Relaxed structures from a DFT study of Ta substituting for Co at the coincidence interface of Si-terminated CoSi2(111) with two sheets of graphene

They can include metastable forms and reference structures, such as a clean host or a free molecule. Learned potentials proposed many of the starting structures, and made any amorphous part.

A periodic cell (C84Co35Si72Ta), relaxed in r2SCAN+rVV10 with the first 69 atoms held:
192
Lattice="5.6295 9.7506 0 -11.259 0 0 0 0 20.6422" pbc="T T T"
C -9.938 0.454 15.361
C -2.432 0.453 15.366
C -4.844 0.918 15.366
C -1.091 0.918 15.361
C -7.257 1.382 15.364
C -3.504 1.382 15.369
C -9.669 1.847 15.358
C -5.916 1.847 15.364
C -8.33 2.31 15.364
C -0.823 2.311 15.358
C -3.235 2.775 15.366
C 0.517 2.775 15.361
C -5.648 3.239 15.358
C -1.894 3.239 15.364
C -8.061 3.704 15.366
C -4.308 3.704 15.361
C -6.72 4.168 15.361
C 0.786 4.169 15.366
C -1.627 4.632 15.364
C 2.126 4.632 15.369
C -4.04 5.097 15.358
C -0.287 5.098 15.364
C -6.452 5.561 15.358
C -2.7 5.56 15.364
C -5.112 6.025 15.361
C 2.394 6.025 15.366
C -0.019 6.489 15.358
C 3.735 6.489 15.364
C -2.432 6.954 15.366
C 1.321 6.954 15.361
C -4.844 7.419 15.366
C -1.091 7.419 15.361
C -3.504 7.883 15.369
C 4.002 7.883 15.364
C -5.916 8.348 15.364
C 1.59 8.347 15.358
C -0.823 8.812 15.358
C 2.929 8.811 15.364
C -3.236 9.276 15.366
C 0.517 9.275 15.361
C -1.895 9.74 15.364
C 5.611 9.74 15.358
Si -9.134 0.296 18.769
Si -5.378 0.299 18.769
Si -1.629 0.3 18.769
Si -3.504 3.547 18.769
Si 0.252 3.55 18.769
Si -7.258 3.551 18.769
Si -5.378 6.8 18.769
Si -1.629 6.801 18.769
Si 2.125 6.797 18.769
Co -9.133 2.464 19.424
Co -5.382 2.466 19.424
Co -1.626 2.467 19.424
Co -7.255 5.717 19.424
Co -3.503 5.714 19.424
Co 0.248 5.716 19.424
Co -5.382 8.966 19.424
Co -1.626 8.968 19.424
Co 2.126 8.964 19.424
Si -7.257 1.382 20.189
Si -3.504 1.382 20.186
Si 0.249 1.382 20.189
Si -5.38 4.632 20.189
Si -1.627 4.632 20.189
Si 2.126 4.632 20.186
Si -3.504 7.883 20.186
Si 0.249 7.883 20.189
Si 4.002 7.883 20.189
Si -9.144 2.461 1.064
Si -5.369 2.473 1.068
Si -1.629 2.459 1.06
Si -7.262 5.728 1.067
Si -3.512 5.719 1.061
Si 0.248 5.716 1.064
Si -5.39 8.962 1.059
Si -1.638 8.96 1.064
Si 2.132 8.955 1.067
Co -7.25 1.387 1.83
Co 0.235 1.378 1.849
Co -1.63 4.631 1.831
Co 2.12 4.628 1.838
Co -3.516 7.873 1.847
Co 0.241 7.881 1.84
Co -3.489 1.366 1.857
Co -5.387 4.653 1.86
Co 4.008 7.886 1.867
Si -9.129 0.302 2.537
Si -3.503 3.549 2.538
Si -5.38 0.294 2.581
Si -7.262 3.552 2.581
Si 0.242 3.553 2.583
Si -1.628 6.792 2.583
Si 2.119 6.796 2.578
Si -1.626 0.295 2.658
Si -5.383 6.802 2.658
Si -3.496 1.328 4.148
Si -7.228 1.398 4.123
Si 0.24 1.419 4.118
Si -1.663 4.61 4.109
Si 2.085 4.626 4.134
Si 0.224 7.848 4.136
Si -3.475 7.854 4.117
Si 3.992 7.875 4.146
Si -5.422 4.664 4.15
Co -9.082 0.327 4.815
Co -3.572 3.507 4.818
Co -5.38 0.253 4.886
Co -7.295 3.571 4.887
Co 0.209 3.552 4.904
Co -1.643 6.76 4.905
Co 2.115 6.792 4.87
Co -1.611 0.281 5.039
Co -5.385 6.819 5.04
Si -5.268 9.029 5.372
Si -5.462 2.417 5.625
Si -9.157 2.457 5.644
Si -1.678 2.545 5.648
Si -3.459 5.628 5.648
Si -1.645 8.946 5.644
Si -7.293 5.705 5.685
Si 0.249 5.714 5.669
Si 2.099 8.938 5.684
Si -3.721 3.42 7.065
Si 2.147 6.81 7.138
Si -9.312 0.193 7.159
Si -5.436 0.225 7.195
Si -1.946 0.71 7.236
Si -7.347 3.536 7.196
Si 0.17 3.576 7.205
Si -5.182 6.316 7.237
Si -1.644 6.713 7.206
Ta -6.044 8.581 7.665
Co -9.258 2.396 7.914
Co -5.546 2.368 7.926
Co -1.748 8.889 7.912
Co -1.844 2.759 8.02
Co -3.356 5.376 8.02
Co -7.214 5.758 8.021
Co 0.324 5.757 7.954
Co 2.185 8.981 8.018
Si 0.078 1.338 8.546
Si -3.627 7.755 8.547
Si -7.397 1.299 8.556
Si 2.125 4.587 8.57
Si 0.213 7.902 8.568
Si -3.701 1.424 8.719
Si -5.442 4.438 8.718
Si -1.383 4.771 8.863
Si 3.401 7.537 9.151
C -6.152 0.449 12.03
C -8.565 0.915 12.022
C -4.812 0.914 12.043
C -7.224 1.379 12.021
C 0.283 1.379 12.039
C -9.636 1.843 12.032
C -2.13 1.843 12.046
C -4.544 2.307 12.047
C -0.79 2.306 12.043
C -6.955 2.772 12.034
C -3.203 2.772 12.049
C -9.368 3.235 12.036
C -5.616 3.235 12.05
C -8.028 3.7 12.041
C -0.522 3.699 12.041
C 0.818 4.163 12.044
C -1.595 4.628 12.044
C -1.326 6.023 12.045
C -3.738 6.486 12.048
C -2.399 6.951 12.039
C -2.131 8.344 12.032
C -4.543 8.807 12.04
C -0.791 8.808 12.039
C -3.203 9.272 12.027
C -5.615 9.736 12.048
C -2.398 0.45 12.053
C -2.936 4.164 12.051
C -5.347 4.629 12.061
C -7.76 5.093 12.063
C -4.006 5.093 12.058
C -6.42 5.557 12.068
C 1.085 5.556 12.058
C 2.425 6.019 12.071
C 0.014 6.485 12.057
C -6.149 6.95 12.07
C -4.81 7.415 12.052
C 2.693 7.414 12.074
C 0.281 7.879 12.057
C 4.038 7.88 12.073
C 1.62 8.345 12.072
C 4.305 9.274 12.06
C 1.89 9.736 12.058

A periodic cell (C84Co36Si72), relaxed in r2SCAN+rVV10 with the first 69 atoms held:
192
Lattice="5.6295 9.7506 0 -11.259 0 0 0 0 20.6422" pbc="T T T"
C -9.938 0.454 15.361
C -2.432 0.453 15.366
C -4.844 0.918 15.366
C -1.091 0.918 15.361
C -7.257 1.382 15.364
C -3.504 1.382 15.369
C -9.669 1.847 15.358
C -5.916 1.847 15.364
C -8.33 2.31 15.364
C -0.823 2.311 15.358
C -3.235 2.775 15.366
C 0.517 2.775 15.361
C -5.648 3.239 15.358
C -1.894 3.239 15.364
C -8.061 3.704 15.366
C -4.308 3.704 15.361
C -6.72 4.168 15.361
C 0.786 4.169 15.366
C -1.627 4.632 15.364
C 2.126 4.632 15.369
C -4.04 5.097 15.358
C -0.287 5.098 15.364
C -6.452 5.561 15.358
C -2.7 5.56 15.364
C -5.112 6.025 15.361
C 2.394 6.025 15.366
C -0.019 6.489 15.358
C 3.735 6.489 15.364
C -2.432 6.954 15.366
C 1.321 6.954 15.361
C -4.844 7.419 15.366
C -1.091 7.419 15.361
C -3.504 7.883 15.369
C 4.002 7.883 15.364
C -5.916 8.348 15.364
C 1.59 8.347 15.358
C -0.823 8.812 15.358
C 2.929 8.811 15.364
C -3.236 9.276 15.366
C 0.517 9.275 15.361
C -1.895 9.74 15.364
C 5.611 9.74 15.358
Si -9.134 0.296 18.769
Si -5.378 0.299 18.769
Si -1.629 0.3 18.769
Si -3.504 3.547 18.769
Si 0.252 3.55 18.769
Si -7.258 3.551 18.769
Si -5.378 6.8 18.769
Si -1.629 6.801 18.769
Si 2.125 6.797 18.769
Co -9.133 2.464 19.424
Co -5.382 2.466 19.424
Co -1.626 2.467 19.424
Co -7.255 5.717 19.424
Co -3.503 5.714 19.424
Co 0.248 5.716 19.424
Co -5.382 8.966 19.424
Co -1.626 8.968 19.424
Co 2.126 8.964 19.424
Si -7.257 1.382 20.189
Si -3.504 1.382 20.186
Si 0.249 1.382 20.189
Si -5.38 4.632 20.189
Si -1.627 4.632 20.189
Si 2.126 4.632 20.186
Si -3.504 7.883 20.186
Si 0.249 7.883 20.189
Si 4.002 7.883 20.189
Si -9.134 2.463 1.068
Si -5.382 2.464 1.068
Si -1.628 2.464 1.068
Si -7.257 5.714 1.068
Si -3.505 5.714 1.068
Si 0.248 5.714 1.068
Si -5.382 8.964 1.068
Si -1.628 8.964 1.068
Si 2.125 8.964 1.068
Co -7.257 1.381 1.845
Co -3.504 1.381 1.843
Co 0.249 1.381 1.845
Co -5.38 4.631 1.845
Co -1.627 4.631 1.845
Co 2.126 4.631 1.843
Co -3.504 7.881 1.843
Co 0.249 7.881 1.845
Co 4.002 7.881 1.845
Si -9.134 0.297 2.577
Si -5.38 0.298 2.577
Si -1.628 0.298 2.577
Si -7.257 3.548 2.577
Si -3.504 3.547 2.577
Si 0.249 3.548 2.577
Si -5.38 6.798 2.577
Si -1.628 6.798 2.577
Si 2.125 6.798 2.577
Si -7.269 1.369 4.146
Si -3.516 1.369 4.145
Si 0.237 1.369 4.146
Si -5.393 4.619 4.146
Si -1.64 4.619 4.146
Si 2.113 4.619 4.145
Si -3.516 7.869 4.145
Si 0.237 7.869 4.146
Si 3.99 7.869 4.146
Co -9.146 0.286 4.879
Co -5.393 0.286 4.879
Co -1.64 0.286 4.879
Co -7.27 3.536 4.879
Co -3.516 3.536 4.879
Co 0.237 3.536 4.879
Co -5.393 6.786 4.879
Co -1.64 6.786 4.879
Co 2.113 6.786 4.879
Si -9.145 2.453 5.652
Si -5.392 2.453 5.652
Si -1.639 2.453 5.652
Si -7.269 5.703 5.652
Si -3.516 5.703 5.652
Si 0.237 5.703 5.652
Si -5.392 8.953 5.652
Si -1.639 8.953 5.652
Si 2.114 8.953 5.652
Si -9.145 0.285 7.181
Si -5.393 0.285 7.181
Si -1.64 0.284 7.181
Si -7.27 3.534 7.181
Si -3.516 3.535 7.181
Si 0.236 3.535 7.181
Si -5.393 6.785 7.181
Si -1.64 6.784 7.181
Si 2.114 6.785 7.181
Co -9.147 2.45 7.936
Co -5.393 2.451 7.936
Co -1.64 2.45 7.936
Co -7.269 5.7 7.936
Co -3.517 5.7 7.936
Co 0.236 5.701 7.936
Co -5.393 8.951 7.936
Co -1.64 8.951 7.936
Co 2.113 8.951 7.936
Si -7.27 1.367 8.591
Si -3.517 1.367 8.583
Si 0.236 1.367 8.585
Si -5.394 4.617 8.585
Si -1.641 4.617 8.591
Si 2.112 4.617 8.583
Si -3.517 7.867 8.583
Si 0.236 7.867 8.585
Si 3.989 7.867 8.591
C -6.199 0.409 11.998
C -2.446 0.41 11.999
C -8.613 0.874 11.998
C -4.859 0.874 11.999
C -7.271 1.339 11.994
C 0.235 1.339 12.004
C -9.684 1.803 12.003
C -2.178 1.803 12.001
C -4.591 2.267 12.001
C -0.838 2.267 12.003
C -7.003 2.732 11.998
C -3.251 2.732 11.999
C -5.663 3.195 12.004
C 1.843 3.196 12.001
C -8.075 3.66 11.999
C -0.569 3.659 11.998
C -2.983 4.125 11.998
C 0.771 4.124 11.999
C -5.395 4.589 12.004
C -1.642 4.589 11.994
C -7.807 5.054 12.001
C -4.054 5.053 12.003
C -6.468 5.518 12.003
C 1.038 5.517 12.001
C -1.373 5.982 11.998
C 2.379 5.982 11.999
C -3.786 6.446 12.001
C -0.034 6.446 12.004
C -6.199 6.91 11.998
C -2.446 6.91 11.999
C -4.859 7.374 11.999
C 2.646 7.375 11.998
C 0.235 7.839 12.004
C 3.988 7.839 11.994
C -2.178 8.304 12.001
C 1.575 8.303 12.003
C -4.591 8.768 12.001
C -0.838 8.768 12.003
C -3.251 9.232 11.999
C 4.256 9.233 11.998
C 1.844 9.696 12.001
C 5.596 9.696 12.004

A periodic cell (C84Co35Si72Ta), relaxed in r2SCAN+rVV10 with the first 69 atoms held:
192
Lattice="5.6295 9.7506 0 -11.259 0 0 0 0 20.6422" pbc="T T T"
C -9.938 0.454 15.361
C -2.432 0.453 15.366
C -4.844 0.918 15.366
C -1.091 0.918 15.361
C -7.257 1.382 15.364
C -3.504 1.382 15.369
C -9.669 1.847 15.358
C -5.916 1.847 15.364
C -8.33 2.31 15.364
C -0.823 2.311 15.358
C -3.235 2.775 15.366
C 0.517 2.775 15.361
C -5.648 3.239 15.358
C -1.894 3.239 15.364
C -8.061 3.704 15.366
C -4.308 3.704 15.361
C -6.72 4.168 15.361
C 0.786 4.169 15.366
C -1.627 4.632 15.364
C 2.126 4.632 15.369
C -4.04 5.097 15.358
C -0.287 5.098 15.364
C -6.452 5.561 15.358
C -2.7 5.56 15.364
C -5.112 6.025 15.361
C 2.394 6.025 15.366
C -0.019 6.489 15.358
C 3.735 6.489 15.364
C -2.432 6.954 15.366
C 1.321 6.954 15.361
C -4.844 7.419 15.366
C -1.091 7.419 15.361
C -3.504 7.883 15.369
C 4.002 7.883 15.364
C -5.916 8.348 15.364
C 1.59 8.347 15.358
C -0.823 8.812 15.358
C 2.929 8.811 15.364
C -3.236 9.276 15.366
C 0.517 9.275 15.361
C -1.895 9.74 15.364
C 5.611 9.74 15.358
Si -9.134 0.296 18.769
Si -5.378 0.299 18.769
Si -1.629 0.3 18.769
Si -3.504 3.547 18.769
Si 0.252 3.55 18.769
Si -7.258 3.551 18.769
Si -5.378 6.8 18.769
Si -1.629 6.801 18.769
Si 2.125 6.797 18.769
Co -9.133 2.464 19.424
Co -5.382 2.466 19.424
Co -1.626 2.467 19.424
Co -7.255 5.717 19.424
Co -3.503 5.714 19.424
Co 0.248 5.716 19.424
Co -5.382 8.966 19.424
Co -1.626 8.968 19.424
Co 2.126 8.964 19.424
Si -7.257 1.382 20.189
Si -3.504 1.382 20.186
Si 0.249 1.382 20.189
Si -5.38 4.632 20.189
Si -1.627 4.632 20.189
Si 2.126 4.632 20.186
Si -3.504 7.883 20.186
Si 0.249 7.883 20.189
Si 4.002 7.883 20.189
Si -9.128 2.461 1.069
Si -5.387 2.451 1.071
Si -1.62 2.464 1.068
Si -7.258 5.713 1.064
Si -3.498 5.717 1.064
Si 0.252 5.719 1.067
Si -5.375 8.974 1.064
Si -1.623 8.972 1.069
Si 2.12 8.971 1.066
Co -3.5 1.382 1.845
Co 0.261 1.382 1.848
Co -5.38 4.622 1.829
Co -1.622 4.636 1.843
Co 2.129 4.632 1.841
Co -3.496 7.891 1.833
Co 0.25 7.885 1.845
Co 3.997 7.888 1.821
Co -7.265 1.375 1.87
Si -5.379 6.8 2.517
Si -9.135 0.292 2.633
Si -5.377 0.302 2.595
Si -1.623 0.299 2.579
Si -7.256 3.545 2.585
Si -3.501 3.549 2.578
Si 0.253 3.55 2.574
Si -1.626 6.805 2.583
Si 2.128 6.802 2.579
Si -3.489 1.39 4.144
Si 0.262 1.382 4.143
Si -5.385 4.591 4.117
Si -1.622 4.638 4.134
Si 2.127 4.633 4.135
Si -3.511 7.878 4.126
Si 0.251 7.891 4.141
Si 4.006 7.894 4.111
Si -7.277 1.354 4.178
Co -5.39 6.76 4.781
Co -5.357 0.298 4.904
Co -1.603 0.298 4.88
Co -7.265 3.537 4.896
Co -3.501 3.557 4.887
Co 0.258 3.55 4.876
Co -1.629 6.813 4.888
Co 2.135 6.812 4.881
Co -9.176 0.253 4.973
Si -1.617 2.482 5.634
Si -7.278 5.698 5.628
Si -3.491 5.724 5.627
Si 0.244 5.715 5.623
Si -9.141 2.449 5.663
Si -5.377 2.469 5.662
Si -1.613 8.975 5.67
Si 2.154 8.973 5.675
Si -5.417 8.898 5.762
Si -5.395 6.662 6.961
Si -1.606 0.401 7.133
Si 2.113 6.804 7.125
Si -5.297 0.318 7.204
Si -7.263 3.581 7.201
Si -3.501 3.62 7.18
Si 0.258 3.564 7.166
Si -1.625 6.836 7.179
Si -9.197 0.235 7.279
Co -9.134 2.459 7.938
Co -1.625 2.547 7.923
Co 0.244 5.731 7.903
Co -1.539 9.021 7.946
Co -5.368 2.491 7.952
Co -7.216 5.796 7.994
Co -3.574 5.836 7.976
Co 2.259 8.999 8.018
Ta -5.688 8.583 8.479
Si -7.233 1.42 8.576
Si -3.499 1.467 8.581
Si -5.371 4.595 8.592
Si 2.13 4.646 8.559
Si -1.67 4.706 8.581
Si 0.306 7.898 8.554
Si 0.245 1.421 8.657
Si -3.233 7.943 8.785
Si 3.34 7.499 9.161
C -6.352 0.358 12.027
C -8.766 0.824 12.029
C -5.013 0.823 12.028
C -7.425 1.287 12.019
C 0.081 1.289 12.047
C -9.838 1.752 12.034
C -2.331 1.752 12.033
C -4.745 2.216 12.023
C -0.992 2.216 12.036
C -7.156 2.681 12.025
C -3.404 2.68 12.021
C -5.816 3.144 12.03
C 1.69 3.144 12.03
C -8.229 3.608 12.033
C -0.723 3.608 12.023
C -3.136 4.073 12.018
C 0.617 4.072 12.028
C -5.548 4.537 12.042
C -1.795 4.537 12.016
C -4.207 5.001 12.034
C 0.884 5.465 12.039
C -1.526 5.931 12.025
C -3.939 6.394 12.043
C -0.187 6.394 12.039
C -2.599 6.859 12.033
C 0.08 7.788 12.046
C -2.331 8.254 12.039
C -0.992 8.717 12.04
C -3.403 9.182 12.04
C 1.689 9.645 12.047
C -2.6 0.359 12.051
C -7.961 5.001 12.054
C -6.621 5.465 12.064
C 2.224 5.927 12.057
C -6.351 6.857 12.082
C -5.011 7.322 12.062
C 2.492 7.323 12.067
C 3.836 7.788 12.085
C 1.419 8.253 12.06
C -4.744 8.716 12.053
C 4.102 9.183 12.075
C 5.442 9.646 12.063

A slab (C84Co35Si72Ta), relaxed in r2SCAN+rVV10 with the first 69 atoms held:
192
Lattice="5.6295 9.7506 0 -11.259 0 0 0 0 30.24" pbc="T T F"
C -9.938 0.454 9.83
C -2.432 0.453 9.834
C -4.844 0.918 9.834
C -1.091 0.918 9.83
C -7.257 1.382 9.833
C -3.504 1.382 9.837
C -9.669 1.847 9.827
C -5.916 1.847 9.832
C -8.33 2.31 9.832
C -0.823 2.311 9.827
C -3.235 2.775 9.834
C 0.517 2.775 9.83
C -5.648 3.239 9.827
C -1.894 3.239 9.832
C -8.061 3.704 9.834
C -4.308 3.704 9.83
C -6.72 4.168 9.83
C 0.786 4.169 9.834
C -1.627 4.632 9.833
C 2.126 4.632 9.837
C -4.04 5.097 9.827
C -0.287 5.098 9.832
C -6.452 5.561 9.827
C -2.7 5.56 9.832
C -5.112 6.025 9.83
C 2.394 6.025 9.834
C -0.019 6.489 9.827
C 3.735 6.489 9.832
C -2.432 6.954 9.834
C 1.321 6.954 9.83
C -4.844 7.419 9.834
C -1.091 7.419 9.83
C -3.504 7.883 9.837
C 4.002 7.883 9.833
C -5.916 8.348 9.832
C 1.59 8.347 9.827
C -0.823 8.812 9.827
C 2.929 8.811 9.832
C -3.236 9.276 9.834
C 0.517 9.275 9.83
C -1.895 9.74 9.832
C 5.611 9.74 9.827
Si -9.134 0.296 13.237
Si -5.378 0.299 13.237
Si -1.629 0.3 13.237
Si -3.504 3.547 13.237
Si 0.252 3.55 13.237
Si -7.258 3.551 13.237
Si -5.378 6.8 13.237
Si -1.629 6.801 13.237
Si 2.125 6.797 13.237
Co -9.133 2.464 13.892
Co -5.382 2.466 13.892
Co -1.626 2.467 13.892
Co -7.255 5.717 13.892
Co -3.503 5.714 13.892
Co 0.248 5.716 13.892
Co -5.382 8.966 13.892
Co -1.626 8.968 13.892
Co 2.126 8.964 13.892
Si -7.257 1.382 14.658
Si -3.504 1.382 14.655
Si 0.249 1.382 14.657
Si -5.38 4.632 14.657
Si -1.627 4.632 14.658
Si 2.126 4.632 14.655
Si -3.504 7.883 14.655
Si 0.249 7.883 14.657
Si 4.002 7.883 14.658
C -6.546 0.323 6.449
C -2.793 0.322 6.449
C -8.959 0.787 6.449
C -5.206 0.787 6.449
C -7.618 1.251 6.449
C -0.112 1.251 6.448
C -10.031 1.715 6.449
C -2.525 1.715 6.449
C -4.937 2.18 6.449
C -1.185 2.18 6.448
C -7.35 2.644 6.449
C -3.597 2.644 6.449
C -6.01 3.108 6.449
C 1.496 3.108 6.448
C -8.423 3.573 6.449
C -0.916 3.573 6.448
C -3.329 4.037 6.449
C 0.424 4.037 6.448
C -5.742 4.501 6.448
C -1.989 4.501 6.449
C -8.154 4.966 6.449
C -4.401 4.965 6.449
C -6.814 5.43 6.449
C 0.692 5.43 6.448
C -1.721 5.894 6.449
C 2.032 5.894 6.449
C -4.133 6.358 6.449
C -0.38 6.358 6.448
C -6.546 6.823 6.449
C -2.793 6.823 6.449
C -5.206 7.287 6.449
C 2.301 7.287 6.449
C -0.112 7.751 6.448
C 3.641 7.751 6.449
C -2.525 8.216 6.449
C 1.228 8.216 6.449
C -4.937 8.68 6.449
C -1.185 8.68 6.449
C -3.597 9.144 6.449
C 3.909 9.144 6.449
C 1.496 9.609 6.449
C 5.249 9.609 6.449
Si -9.128 2.465 16.181
Si -5.399 2.465 16.183
Si -1.625 2.467 16.176
Si -7.258 5.706 16.177
Si -3.504 5.719 16.18
Si 0.252 5.715 16.179
Si -5.374 8.965 16.175
Si -1.629 8.97 16.181
Si 2.12 8.961 16.175
Co -3.516 1.384 16.94
Co 0.259 1.382 16.948
Co 4.001 7.872 16.934
Co -7.271 1.377 16.984
Co -5.382 4.632 16.96
Co -1.623 4.632 16.956
Co 2.126 4.63 16.959
Co -3.502 7.89 16.959
Co 0.249 7.881 16.958
Si -1.629 0.295 17.632
Si -9.142 0.296 17.75
Si -5.388 0.299 17.701
Si -7.257 3.548 17.714
Si -3.505 3.548 17.692
Si 0.252 3.545 17.701
Si -5.381 6.801 17.696
Si -1.628 6.799 17.688
Si 2.128 6.796 17.704
Si -3.548 1.389 19.229
Si 0.239 1.371 19.242
Si -1.622 4.624 19.249
Si 4.011 7.873 19.225
Si -7.296 1.371 19.295
Si -5.371 4.63 19.261
Si 2.129 4.625 19.258
Si -3.502 7.885 19.257
Si 0.249 7.873 19.253
Co -1.671 0.303 19.895
Co -5.399 0.287 20.014
Co -3.499 3.537 20.001
Co 0.258 3.532 20.01
Co -7.253 3.563 20.026
Co -5.372 6.807 19.998
Co -1.625 6.797 19.992
Co 2.142 6.794 20.012
Co -9.199 0.275 20.091
Si -1.617 2.464 20.745
Si 0.244 5.703 20.742
Si 2.095 8.949 20.75
Si -9.123 2.461 20.796
Si -5.381 2.458 20.778
Si -7.24 5.73 20.802
Si -3.488 5.706 20.752
Si -1.652 8.958 20.783
Si -5.463 8.957 20.875
Si -1.765 0.35 22.076
Si -5.358 0.264 22.322
Si -3.445 3.503 22.296
Si 0.278 3.516 22.306
Si -7.209 3.609 22.33
Si -5.28 6.749 22.252
Si -1.618 6.788 22.285
Si 2.125 6.782 22.266
Si -9.244 0.255 22.406
Co -3.434 5.662 23.04
Co 0.254 5.692 23.017
Co -1.559 2.329 23.097
Co -9.051 2.499 23.076
Co -5.362 2.453 23.064
Co -7.171 5.83 23.15
Co 2.223 8.947 23.119
Co -1.642 8.956 23.058
Ta -5.894 8.861 23.583
Si -7.219 1.37 23.689
Si -3.54 1.402 23.715
Si -1.589 4.544 23.698
Si -5.312 4.586 23.702
Si 2.16 4.664 23.68
Si 0.259 7.868 23.681
Si -3.485 7.849 23.799
Si 0.431 1.557 23.943
Si 3.319 7.497 24.369

A slab (C84Co35Si72Ta), relaxed in r2SCAN+rVV10 with the first 69 atoms held:
192
Lattice="5.6295 9.7506 0 -11.259 0 0 0 0 30.24" pbc="T T F"
C -9.938 0.454 9.83
C -2.432 0.453 9.834
C -4.844 0.918 9.834
C -1.091 0.918 9.83
C -7.257 1.382 9.833
C -3.504 1.382 9.837
C -9.669 1.847 9.827
C -5.916 1.847 9.832
C -8.33 2.31 9.832
C -0.823 2.311 9.827
C -3.235 2.775 9.834
C 0.517 2.775 9.83
C -5.648 3.239 9.827
C -1.894 3.239 9.832
C -8.061 3.704 9.834
C -4.308 3.704 9.83
C -6.72 4.168 9.83
C 0.786 4.169 9.834
C -1.627 4.632 9.833
C 2.126 4.632 9.837
C -4.04 5.097 9.827
C -0.287 5.098 9.832
C -6.452 5.561 9.827
C -2.7 5.56 9.832
C -5.112 6.025 9.83
C 2.394 6.025 9.834
C -0.019 6.489 9.827
C 3.735 6.489 9.832
C -2.432 6.954 9.834
C 1.321 6.954 9.83
C -4.844 7.419 9.834
C -1.091 7.419 9.83
C -3.504 7.883 9.837
C 4.002 7.883 9.833
C -5.916 8.348 9.832
C 1.59 8.347 9.827
C -0.823 8.812 9.827
C 2.929 8.811 9.832
C -3.236 9.276 9.834
C 0.517 9.275 9.83
C -1.895 9.74 9.832
C 5.611 9.74 9.827
Si -9.134 0.296 13.237
Si -5.378 0.299 13.237
Si -1.629 0.3 13.237
Si -3.504 3.547 13.237
Si 0.252 3.55 13.237
Si -7.258 3.551 13.237
Si -5.378 6.8 13.237
Si -1.629 6.801 13.237
Si 2.125 6.797 13.237
Co -9.133 2.464 13.892
Co -5.382 2.466 13.892
Co -1.626 2.467 13.892
Co -7.255 5.717 13.892
Co -3.503 5.714 13.892
Co 0.248 5.716 13.892
Co -5.382 8.966 13.892
Co -1.626 8.968 13.892
Co 2.126 8.964 13.892
Si -7.257 1.382 14.658
Si -3.504 1.382 14.655
Si 0.249 1.382 14.657
Si -5.38 4.632 14.657
Si -1.627 4.632 14.658
Si 2.126 4.632 14.655
Si -3.504 7.883 14.655
Si 0.249 7.883 14.657
Si 4.002 7.883 14.658
C -6.835 0.234 6.427
C -3.083 0.234 6.427
C -9.248 0.699 6.427
C -5.495 0.698 6.427
C -7.908 1.163 6.427
C -0.402 1.163 6.426
C -2.814 1.627 6.427
C 0.939 1.627 6.427
C -5.227 2.092 6.427
C -1.474 2.091 6.426
C -7.64 2.556 6.427
C -3.887 2.556 6.427
C -6.299 3.02 6.426
C 1.207 3.02 6.427
C -8.712 3.484 6.427
C -1.206 3.484 6.426
C -3.618 3.949 6.427
C 0.134 3.949 6.426
C -6.031 4.413 6.426
C -2.278 4.413 6.427
C -4.691 4.877 6.427
C 2.815 4.877 6.427
C -7.104 5.342 6.426
C 0.403 5.342 6.426
C -2.01 5.806 6.427
C 1.743 5.806 6.427
C -4.423 6.27 6.427
C -0.67 6.27 6.426
C -6.835 6.735 6.426
C -3.083 6.734 6.427
C -5.495 7.199 6.427
C 2.011 7.199 6.427
C -0.402 7.663 6.426
C 3.351 7.663 6.427
C -2.814 8.128 6.427
C 0.938 8.127 6.427
C -5.227 8.592 6.427
C -1.474 8.592 6.426
C -3.887 9.056 6.427
C 3.619 9.056 6.427
C 1.207 9.52 6.427
C 4.96 9.52 6.427
Si -9.137 2.467 16.176
Si -5.364 2.466 16.182
Si -1.634 2.465 16.18
Si -7.257 5.72 16.179
Si -3.504 5.705 16.177
Si 0.244 5.716 16.179
Si -5.388 8.963 16.176
Si -1.623 8.962 16.176
Si 2.126 8.97 16.181
Co -7.246 1.385 16.941
Co 0.238 1.381 16.949
Co -3.504 7.872 16.933
Co -3.492 1.378 16.981
Co -5.38 4.633 16.959
Co -1.628 4.63 16.961
Co 2.12 4.632 16.954
Co 0.247 7.882 16.958
Co 3.998 7.89 16.961
Si -9.132 0.295 17.632
Si -5.375 0.3 17.702
Si -1.622 0.297 17.749
Si -7.258 3.549 17.692
Si -3.506 3.548 17.714
Si 0.245 3.544 17.702
Si -5.382 6.801 17.696
Si -1.632 6.797 17.703
Si 2.125 6.798 17.686
Si -7.229 1.39 19.228
Si 0.244 1.372 19.243
Si 2.104 4.625 19.248
Si -3.528 7.873 19.225
Si -3.481 1.372 19.293
Si -5.405 4.631 19.26
Si -1.647 4.625 19.26
Si 0.233 7.874 19.253
Si 3.985 7.885 19.259
Co -9.105 0.304 19.896
Co -5.378 0.288 20.013
Co -7.278 3.538 20.001
Co 0.224 3.531 20.009
Co -3.524 3.563 20.026
Co -5.404 6.808 19.998
Co -1.66 6.795 20.012
Co 2.107 6.797 19.99
Co -1.578 0.276 20.091
Si -9.159 2.465 20.746
Si 0.238 5.704 20.741
Si -1.612 8.95 20.749
Si -5.397 2.458 20.778
Si -1.654 2.461 20.796
Si -7.289 5.706 20.751
Si -3.537 5.729 20.801
Si 2.134 8.958 20.782
Si -5.313 8.958 20.875
Si -9.011 0.351 22.075
Si -5.419 0.265 22.321
Si -7.333 3.504 22.296
Si 0.204 3.516 22.305
Si -3.57 3.61 22.329
Si -5.497 6.752 22.254
Si -1.643 6.782 22.265
Si 2.098 6.788 22.282
Si -1.534 0.255 22.407
Co -7.345 5.664 23.039
Co 0.227 5.692 23.016
Co -9.219 2.328 23.099
Co -5.417 2.454 23.064
Co -1.728 2.5 23.073
Co -3.608 5.831 23.148
Co -1.741 8.947 23.119
Co 2.124 8.955 23.056
Ta -4.883 8.867 23.584
Si -7.238 1.402 23.714
Si -3.561 1.37 23.687
Si 2.071 4.544 23.697
Si -5.468 4.587 23.701
Si -1.68 4.664 23.679
Si 0.223 7.869 23.679
Si 3.971 7.85 23.798
Si 0.048 1.56 23.943
Si -2.84 7.495 24.367
